Computed values

[PBEsol] C15 TiCo2 [Fd-3m], lead on the cobalt site, 1 in every 16 substituted: substitution energy = 2.4 eV
[N12] tausonite (SrTiO3), iridium on the strontium site, 1 in every 8 substituted (remark: doubtful: it includes the strain energy of another functional's geometry): substitution energy = 11.3 eV
[MACE-MPA-0 (machine-learned potential)] TiS [P-6m2], oxygen on the sulfur site, 1 in every 18 substituted: substitution energy = -0.5 eV
[LAK] rhombohedral Bi [R-3m], Ag substituting for Bi, 1 in 32 (remark: doubtful: it includes the strain energy of another functional's geometry): substitution energy = 1.6 eV
[PBEsol] NiAg11Sn4 [Pmm2], bismuth on the tin site (site 1 of 4), 1 in every 8 substituted: substitution energy = 0.4 eV
[r2SCAN] Ti6Co7Al16 [Fm-3m], Mo substituting for Ti, 1 in 6 (remark: doubtful: it includes the strain energy of another functional's geometry): substitution energy = 0.3 eV
[HSE06] chalcopyrite ZnSiAs2, beryllium on the silicon site, 1 in every 8 substituted (remark: doubtful: it includes the strain energy of another functional's geometry): substitution energy = 1.5 eV
[MS-PBEl] TiMo2Si2C5 [P3m1], Ga substituting for Si (site 1 of 2), 1 in 8 (remark: doubtful: it includes the strain energy of another functional's geometry): substitution energy = 1.3 eV
[MACE-MPA-0 (machine-learned potential)] Cr23C6 [Fm-3m], V substituting for Cr (12-fold site), 1 in 23: substitution energy = -0.2 eV
[PET-OMat-S (machine-learned potential)] Ni2Ge [P63/mmc], gallium on the germanium site, 1 in every 12 substituted: substitution energy = -0.2 eV
[HSE06] γ-SrRh2As2, tin on the arsenic site, 1 in every 10 substituted: substitution energy = 0.6 eV
[PET-OMat-S (machine-learned potential)] Sc8CAs3S3 [R-3m], silicon on the arsenic site, 1 in every 6 substituted: substitution energy = 1.5 eV
[vdW-DF2] PdPbF6 [R-3], bromine on the fluorine site, 1 in every 24 substituted (remark: doubtful: it includes the strain energy of another functional's geometry): substitution energy = 1.8 eV
[HSE06] MgHfRhGa [F-43m], indium on the gallium site, 1 in every 8 substituted: substitution energy = 0.7 eV
[r2SCAN+rVV10] LiLuC2O6 [R-3], barium on the lutetium site, 1 in every 4 substituted: substitution energy = 4.0 eV
[r2SCAN+D3(BJ)-ATM] Ta2Nb4As3P3 [C2], antimony on the phosphorus site (next to 3 Nb and 3 Ta), 1 in every 9 substituted: substitution energy = 2.5 eV
[LDA] Ga3Al2P2As3 [Cm], silicon on the aluminum site (site 2 of 2), 1 in every 6 substituted (remark: doubtful: it includes the strain energy of another functional's geometry): substitution energy = 1.8 eV
[PBEsol] Sn2Ge3SSe4 [Cm], aluminum on the tin site (next to 6 Se), 1 in every 6 substituted: substitution energy = 0.1 eV
[PBEsol] Ti3Se4 [P63/m], molybdenum on the titanium site, 1 in every 12 substituted: substitution energy = 1.9 eV
[r2SCAN] stannite Cu2HgSiTe4, molybdenum on the silicon site, 1 in every 5 substituted: substitution energy = 1.0 eV
[PET-OMAD-S (machine-learned potential)] Sr3ScIn12 [P4/mmm], cadmium on the indium site (site 3 of 5), 1 in every 24 substituted: substitution energy = 0.2 eV
[BLYP] wolframite-type ScNbO4 [P2/c], lead on the scandium site, 1 in every 4 substituted (remark: doubtful: it includes the strain energy of another functional's geometry): substitution energy = 8.2 eV
[optB88-vdW] Cs3RbBr4 [I4/mmm], K substituting for Rb, 1 in 5 (remark: doubtful: it includes the strain energy of another functional's geometry): substitution energy = 0.1 eV
[r2SCAN+SOC] Ag6Al5 [Cm], germanium on the aluminum site (next to 4 Ag and 8 Al), 1 in every 15 substituted (remark: doubtful: it includes the strain energy of another functional's geometry): substitution energy = 0.6 eV